aluminum tetraoxycarbide (Cmc2$_1$, #36), (001) biaxial strain, ε = +1% by r2SCAN -> E$_{strain}$ 1.854 meV per atom, mean in-plane normal stress in the tension-positive convention 2.566 GPa
La$_3$NbO$_7$ (Cmcm, #63), [010] axis strained uniaxially by +1.6% by MACE-MPA-0 (machine-learned potential) -> E$_{strain}$ 1.537 meV per atom, stress along the uniaxial loading direction (positive for tension) 2.009 GPa
Al$_5$Fe$_4$Ir (P4/mmm, #123), (001) biaxial strain, ε = +1.6% by PET-OMat-S (machine-learned potential) -> E$_{strain}$ 4.085 meV per atom, mean in-plane normal stress in the tension-positive convention 3.191 GPa
B1 plutonium monoantimonide, (001) biaxial strain, ε = +1.5% by SevenNet-0 (machine-learned potential) -> E$_{strain}$ 5.531 meV per atom, mean in-plane normal stress in the tension-positive convention 1.872 GPa